First-principles data

compound	symmetry	method	remark	hole mass in the heaviest direction [mₑ]
ordered Mg0.5Zn0.5O	I41/amd	PBE	or more	50